We ran DFT-HSE06 on the (Fe<sub>Ga</sub>–Cd<sub>Ga</sub>) defect complex in wurtzite GaN in P6<sub>3</sub>mc (charge -1, spin 5/2, about Cs symmetry, nucleus: Ga with 4 N at 1.94 to 1.95 Å, 3.17 Å from the atom with the most spin, mean of 2 alike, the higher in isotropic coupling's size of 2 such) (remark: the isotropic part lacks core polarization) and found that its gallium-69 contact hyperfine constant is 6.33 MHz and its axial hyperfine coupling constant b of ⁶⁹Ga (with A∥ = a + 2b) is 0.87 MHz.
We ran r²SCAN on HSE06 geometries on Ca on Ga's site next to Zr on Ga's site in β-Ga2O3 in C2/m (charge +1, spin 1/2, on the Ga site with 6 O at a mean 2.00 Å and the Ga site with 6 O at a mean 2.00 Å, about C1 symmetry, nucleus: Ga with 6 O at 1.94 to 2.08 Å, 4.35 Å from the atom with the most spin) (remark: the isotropic part lacks core polarization; in a test radical the isotropic part was over 25% off the all-electron value) and found that its gallium-69 contact hyperfine constant is -15.2 MHz and its axial hyperfine coupling constant b of ⁶⁹Ga (with A∥ = a + 2b) is 0.86 MHz.